First-principles data

Crystal & Space group & Functional & Remark & Enthalpy of mixing ΔH$_{mix}$ from the Pm$\bar{3}$m end members RbCdCl$_3$ and KCdCl$_3$ [meV atom⁻¹] \\
\hline
cubic ordered K$_{0.25}$Rb$_{0.75}$CdCl$_{3}$ & Im$\bar{3}$m & RPBE & doubtful: it includes the strain energy of another functional's geometry & 0.032 \\